{"formula": "Cd2 Cs2 Po2 S1", "sg": "C2/m, no. 12", "case": "(010) surface plane, 11.8 Å thick film", "xc": "r2SCAN", "E_vac − E_VBM [eV]": 4.7}